rev-vdW-DF2 run on dissociation step *Ti(NH)Br₂ → *TiBr₂ + *NH on the (100) facet of TiN terminated by both N and Ti (remark: this method missed its lab check; the saddle has no imaginary mode on a rigid slab; the barrier may be too low, as DFT didn't follow the whole path) finished: activation barrier from the adsorbed reactant = 2.67 eV
HISS run on β-gallia [C2/m, no. 12], missing gallium atom, Ga site surrounded by 4 O atoms averaging 1.84 Å away, m_tot(q = 0) = 1 μB, m_tot(q = -1) = 2 μB, q = 0 not in its ground-state configuration (remark: one charge is never the lowest (negative U); may be a broken-symmetry spin state; the host also self-traps holes; such values missed their lab check) finished: vertical emission energy if radiative (hole capture at charge -1) = 0.34 eV, vertical photoionization energy (hole release from charge 0) = 3.34 eV
r²SCAN ΔSCF on r²SCAN+rVV10 geometries run on bare (110) face of GaAs, surface Ga atom (bonded to 3 As, and to Cl and Hf of the adsorbate; 0.6 Å below the adsorbate-free surface's top heavy atom) beside intact adsorbed HfCl4, coverage 0.74 × 10¹⁴ cm⁻² (remark: its lab check passed, but had no case like this) finished: core-level Ga 2p3/2 binding-energy shift (relative to the substrate's own line) = 0.28 eV, initial-state part of the Ga 2p3/2 shift (relative to the substrate's own line) = 0.07 eV, final-state (screening) part of the Ga 2p3/2 shift (relative to the substrate's own line) = 0.21 eV
r²SCAN-D4//ωB97X-D3(BJ) run on gaseous As(CF3)3, name: tris(trifluoromethyl)arsine (remark: this method's mean absolute error is over its lab check's limit) finished: vertical ionization energy = 10.95 eV
r2SCAN run on amorphous oxide with a metal composition of In:Ga:Zn = 1:3:2, O atom (bonded to 1 Ga and 2 Zn; 2.90 Å from the defect) at interstitial H (charge -1; as H on metal; nearest metals Ga at 1.6 Å, Zn at 1.8 Å, Ga at 3.0 Å, Ga at 3.3 Å and Zn at 3.4 Å) (remark: such values missed their lab check; a learned potential made the glass; usually not the lowest form at this charge) finished: quadrupole coupling C_Q of ¹⁷O = 5.61 MHz, field-gradient asymmetry η = 0.50
r2SCAN run on an interstitial N2 molecule in amorphous Ga-Zn oxide (Ga:Zn = 1:2), at a site beside a void where it rests at charge 0 as an N2 molecule, with N bonded to no metal, and N bonded to no metal, Fermi level at the conduction band minimum, against N2 gas (remark: a learned potential made the glass; not checked against measurements; without dispersion; one site in one model; includes a lasting rearrangement of the glass) finished: formation energy (charge 0) = 0.13 eV
r²SCAN+rVV10//rev-vdW-DF2 run on dissociation of adsorbed SiH₃OH into adsorbed SiH₂OH and H on Mo(111) (remark: the same calculation in rev-vdW-DF2 missed its lab check; it probably has a faster way to split) finished: activation barrier from the adsorbed reactant = 0.02 eV, energy of the transition state relative to the gas-phase reactant = -2.06 eV
r²SCAN+rVV10 run on single Ag atom on suspended pristine single-layer h-BN, 4% biaxial tension applied, adatom at its adsorption site, supercell with 72 sheet atoms finished: highest filled level relative to the vacuum (on the atom's side) = -4.51 eV, lowest empty level relative to the vacuum (on the atom's side) = -3.26 eV
ωB97X-D3(BJ) run on gaseous ZnI⁻, singlet, anion of: zinc monoiodide finished: Zn-I distance = 2.907 Å
r²SCAN ΔSCF on r²SCAN+rVV10 geometries run on OH-terminated α-cristobalite SiO₂(101) bearing 4.9 single Si–OH groups per square nanometer, C atom (in C7H19HfN2O; bonded to 3 H and N; 3.9 Å above the adsorbate-free surface's top heavy atom) of the adsorbed product of the step O-Hf(NEtMe)3* + MeOH → O-Hf(NEtMe)2(OMe)* + HNEtMe (earlier: Hf(NEtMe)4 binds at O-H and loses NEtMe as HNEtMe), coverage 0.61 × 10¹⁴ cm⁻² (remark: its lab check passed, but had no case like this; the product may have lower forms) finished: core-level C 1s binding energy (from the vacuum level of the adsorbate-free surface, calibrated to one measured line) = 290.58 eV
ωB97X-D3(BJ) run on gaseous ZnBr2, name: zinc dibromide finished: zero-point energy = 0.050 eV
LAK on r²SCAN geometries run on amorphous InGaZnO4 (cooled at 270 K/ps), Ga atom (neighbours O at 1.82, 1.86, 1.89 and 1.93 Å; nearest metal Zn at 3.27 Å; 2.43 Å from the defect) at interstitial H (charge +1; as a hydroxyl; nearest metals Ga at 2.4 Å, In at 2.6 Å, In at 2.8 Å, Zn at 2.9 Å and Ga at 3.1 Å) (remark: such values missed their lab check; a learned potential made the glass) finished: quadrupole coupling C_Q of ⁷¹Ga = 16.7 MHz, field-gradient asymmetry η = 0.17